DFT results

r²SCAN run on triclinic TiAl2Li2Si3O12 in P1 finished: G-modulus = 68 GPa, elastic modulus = 174 GPa
r2SCAN+rVV10 run on Na2Ba4C12H7 in P3m1 finished: G-modulus = 56 GPa, elastic modulus = 135 GPa
r2SCAN+rVV10 run on Cs4Li2SiAs2Te2 in P2/c finished: G-modulus = 6 GPa, elastic modulus = 16 GPa
r2SCAN+rVV10 run on tetragonal Mg4CaSe4S in I4/m finished: G-modulus = 45 GPa, elastic modulus = 110 GPa
r²SCAN run on triclinic Sc11Bi12AcO36 in P1 finished: G-modulus = 54 GPa, elastic modulus = 135 GPa
r²SCAN run on rhombohedral Rb10Cs4Si4Te3F24 in R-3m finished: G-modulus = 7 GPa, elastic modulus = 17 GPa
r²SCAN run on rhombohedral IrCo3Zr2 in R-3m finished: G-modulus = 74 GPa, elastic modulus = 195 GPa
r2SCAN+rVV10 run on tetragonal Bi7Y8Te9 in P-4m2 finished: G-modulus = 34 GPa, elastic modulus = 86 GPa
r²SCAN run on trigonal AgMgAcAs2 in P3m1 finished: G-modulus = 36 GPa, elastic modulus = 91 GPa
r²SCAN run on rhombohedral Ti2ScB6 in R-3m finished: G-modulus = 251 GPa, elastic modulus = 556 GPa
r2SCAN+U+rVV10 run on Tl23Cu8MoBr48 in P-1 finished: G-modulus = 9 GPa, elastic modulus = 24 GPa
r²SCAN run on Cs2Na2SnSi11As8P4 in Pm finished: G-modulus = 18 GPa, elastic modulus = 44 GPa
r2SCAN+rVV10 run on tetragonal VBO4 in I-4 finished: G-modulus = 26 GPa, elastic modulus = 55 GPa
r²SCAN run on monoclinic CdLa2As4 in P21 finished: G-modulus = 38 GPa, elastic modulus = 94 GPa
r2SCAN+rVV10 run on hexagonal KPb4As3O12 in P63 finished: G-modulus = 28 GPa, elastic modulus = 70 GPa
r²SCAN run on LiSrAlF6 in P-31c finished: G-modulus = 32 GPa, elastic modulus = 82 GPa [measured: Young's modulus = 109 GPa (trigonal, 300 K)]
r²SCAN run on Li3Ge in R-3m finished: G-modulus = 31 GPa, elastic modulus = 71 GPa
r2SCAN+rVV10 run on Cs2YCuP2 in P-4m2 finished: G-modulus = 13 GPa, elastic modulus = 34 GPa
r²SCAN run on orthorhombic Ba9As2Se6 in Cmcm finished: G-modulus = 13 GPa, elastic modulus = 34 GPa
r²SCAN run on tetragonal GaMo4B4 in P-4m2 finished: G-modulus = 180 GPa, elastic modulus = 446 GPa
r²SCAN run on monoclinic Ta3MgBa3KN8 in P21/c finished: G-modulus = 34 GPa, elastic modulus = 90 GPa
r²SCAN run on Mg2Ir2Al in I4/mmm finished: G-modulus = 83 GPa, elastic modulus = 198 GPa
r²SCAN run on orthorhombic Bi2OF4 in Cmcm finished: G-modulus = 28 GPa, elastic modulus = 76 GPa
r2SCAN+rVV10 run on Sr4GeTe2 in Pnma finished: G-modulus = 18 GPa, elastic modulus = 45 GPa
r²SCAN run on trigonal CoFe2 in P-3m1 finished: G-modulus = 113 GPa, elastic modulus = 286 GPa
r²SCAN run on W2MoZn in P4/nmm finished: G-modulus = 78 GPa, elastic modulus = 208 GPa
r²SCAN run on monoclinic Zn2Pt6Ni in C2/m finished: G-modulus = 70 GPa, elastic modulus = 190 GPa
r²SCAN run on cubic Bi2Pd in Pa-3 finished: G-modulus = 17 GPa, elastic modulus = 48 GPa
r²SCAN run on tetragonal La5Ba2As4S3 in I4/mmm finished: G-modulus = 37 GPa, elastic modulus = 92 GPa
r²SCAN run on hexagonal BeSi2B2 in P63mc finished: G-modulus = 158 GPa, elastic modulus = 353 GPa
r2SCAN+rVV10 run on Li3As4O12 in P-1 finished: G-modulus = 52 GPa, elastic modulus = 133 GPa
r2SCAN+U run on HgTiO3 in R-3c finished: G-modulus = 88 GPa, elastic modulus = 230 GPa